We ran ωB97M-V//ωB97X-D3(BJ) on gaseous Ru(OMe)2 (name: dimethoxoruthenium) (remark: a ground state's spin is unsure) and found that its ΔE_relax (cation, neutral geometry → cation geometry) is -0.80 eV.
We ran HISS on O vacancy with added N near the amorphous SiO2/amorphous InGaZnO4 interface (2.2 angstroms inside the InGaZnO4 (amorphous) from interface 1) (remark: one site in one model; shallow levels aren't counted; a nearby site is lower; a lower state of another sort isn't counted; includes a wider rearrangement of the stack) and found that its stable charge state at the a-InGaZnO4 VBM is 4 e and its most stable charge state when EF lies at the CBM of a-InGaZnO4 is -1 e.
When an O atom (neighbours Ga at 1.84 Å (which has 4 O), Ga at 1.84 Å (3 O), Zn at 2.24 Å (6 O); 3.64 Å from the defect) at an O vacancy (charge +1; the missing O was bonded to 2 Ga and 1 Zn; nearest metals Zn at 1.9 Å, Ga at 2.1 Å, Ga at 2.3 Å, Ga at 3.5 Å and Zn at 3.8 Å) in amorphous gallium zinc oxide with an atomic Ga:Zn ratio of 2:1 is calculated with HSE06 on r²SCAN geometries (remark: not checked against measurements; a learned potential made the glass; this form is never the stable one in HSE06), the ¹⁷O isotropic hyperfine coupling constant is -26.5 MHz, the principal ¹⁷O HFCC (smallest in magnitude) is -14.5 MHz, the ¹⁷O hyperfine principal value (intermediate in magnitude) is -15.2 MHz and the oxygen-17 principal hyperfine parameter A of largest magnitude is -49.8 MHz.
We ran r²SCAN+rVV10 on an adsorbed Sn 3-mer on O-modified Ru(0001) (2×2 adlayer, θ = 1/4, hcp threefold sites) (most stable isomer lying flat on the surface) (remark: the slab's magnetism may be an artefact) and found that its shortest Sn-Sn distance in the cluster is 3.15 Å, its minimum distance to surface Ru atoms is 2.68 Å, its Bader charge transfer from the cluster to the support (positive when the cluster loses electrons) is 1.22 e, its net Hirshfeld spin moment of the cluster is 0.0 μ_B and its metal–support adhesion energy of the whole cluster, with the free cluster held in its adsorbed shape (positive if bound) is 8.03 eV.
We ran LAK with a full core hole on r²SCAN geometries on an O atom (neighbours Ga at 1.85 Å (which has 4 O), Ga at 1.85 Å (4 O), In at 2.21 Å (6 O)) in non-crystalline In–Ga–Zn oxide with [In]:[Ga]:[Zn] = 4:2:3 (defect-free quenched configuration #2, spectral broadening 1 eV, measured ZnO peak used as the energy calibration standard) (remark: not checked against measurements; a learned potential made the glass) and found that its O K-edge σ_abs at peak 1 of 3 is 1.01 Mb, its O K-edge XANES peak height (absolute cross section, 2nd of 3 peaks) is 0.97 Mb and its σ_abs at the 3rd of 3 O K-edge peaks is 0.34 Mb.
We ran RPBE on r²SCAN geometries on a substitutional Sn impurity at the Al site in CuAl2 (copper dialuminide) (I4/mcm, No. 140) (chemical-potential range limited by precipitation of the pure elements or by vacancies forming spontaneously, without other compounds as competing phases) (remark: not checked against measurements) and found that its defect formation energy of dissolved Sn, Cu-rich chemical potentials, bulk Sn reference is 0.33 eV and its defect formation energy of dissolved Sn, Al-rich chemical potentials, bulk Sn reference is 0.56 eV.
When an In atom (bonded to 6 O; 3.17 Å from the defect) at an O vacancy holding two H (charge +2; as one H on metal and a hydroxyl; the missing O was bonded to 2 In and 1 Zn; nearest metals In at 2.0 Å, In at 2.1 Å, Zn at 2.3 Å, In at 3.2 Å and Zn at 3.3 Å) in non-crystalline In–Ga–Zn oxide with [In]:[Ga]:[Zn] = 5:1:3 is calculated with r²SCAN (remark: such values missed their lab check, which had only other elements; a learned potential made the glass), the ¹¹⁵In NMR quadrupolar coupling parameter C_Q is 102 MHz and the asymmetry parameter of the nuclear quadrupole interaction is 0.85.
When an O atom (neighbours Zn at 1.87 Å (which has 4 O), Zn at 1.94 Å (5 O), Zn at 2.03 Å (6 O), Ga at 2.04 Å (5 O)) in non-crystalline In–Ga–Zn oxide with [In]:[Ga]:[Zn] = 1:1:4 (defect-free quenched configuration #3, spectral broadening 1 eV, measured ZnO peak used as the energy calibration standard) is calculated with LAK with a full core hole on r²SCAN geometries (remark: such values missed their lab check; a learned potential made the glass), the oxygen K-edge photoabsorption onset (defined by σ reaching 0.25 Mb) is 532.14 eV, the normalized first moment of the O K-edge XAS spectrum over 528–548 eV is 538.84 eV, the O K-edge NEXAFS peak position (1st of 4) is 534.7 eV, the hν at the 2nd of 4 O K-edge absorption maxima is 537.2 eV, the position of the 3rd of 4 oxygen K-edge X-ray absorption peaks is 540.8 eV and the location of the 4th of 4 maxima in the O K-edge absorption cross-section is 543.7 eV.
We ran r²SCAN+rVV10 on the reaction WF6 → WF5* + F* at a full inhibitor layer of (dimethylamino)trimethylsilane (bound by SiMe3(NMe2) + H* → SiC3H9* + C2H7N; 2.8 per nm²), less one molecule per cell, on amorphous SiO2 with 4.1 OH per nm² (1.45 nm² cell) (remark: an unconfirmed saddle; one patch of a glass that a learned potential made; the slab has a lower form) and found that its Bader charge of the reacting Si atom at the transition state is 3.36 e, its Bader charge of the reacting O atom at the transition state is -1.40 e, its Bader charge of the reacting W atom at the transition state is 3.43 e and its Bader charge of the reacting F atom at the transition state is -0.83 e.
When a substitutional chlorine impurity (Cl_O) in amorphous In-Ga-Zn-O of composition In:Ga:Zn = 2:3:1 (at EF = E_CBM, against ½Cl2 and ½O2) is calculated with HISS (remark: a learned potential made the glass; not checked against measurements; some of its traps are shallow in r2SCAN, and may ionise in a larger cell), the formation energy spread (1σ) over sites at charge -1 is 0.61 eV.
When Al(C2H5)F2 adsorbed on Al-terminated RuAl(100) is calculated with RPBE//rev-vdW-DF2 (remark: the same calculation in rev-vdW-DF2 missed its lab check on binding energies), the ΔG of adsorption at 200 °C and a pressure of 10 Pa, harmonic adsorbate model is -0.29 eV, the ΔG of adsorption at 300 °C and a pressure of 10 Pa, harmonic adsorbate model is 0.00 eV and the ΔG of adsorption at 400 °C and a pressure of 10 Pa, harmonic adsorbate model is 0.28 eV.
When an O atom (neighbours Zn at 1.94 Å (which has 3 O), Zn at 1.96 Å (4 O), In at 2.16 Å (3 O), In at 2.17 Å (5 O); 2.89 Å from the defect) at an O vacancy holding one H (charge -1; as H on metal; the missing O was bonded to 3 In and 1 Zn; nearest metals Zn at 1.8 Å, In at 2.2 Å, In at 2.7 Å, In at 2.8 Å and In at 3.4 Å) in non-crystalline In–Ga–Zn oxide with [In]:[Ga]:[Zn] = 2:1:1 is calculated with r²SCAN ΔSCF (remark: not checked against measurements; a learned potential made the glass; it may ionize in a larger cell; metals trap two of the electrons, and in HSE06 such forms are almost never as stable as charge +1; without the cell's charged background, about 0.2 eV higher per unit of positive charge), the O 1s BE shift vs. mean O BE of the defect-free film is 0.26 eV.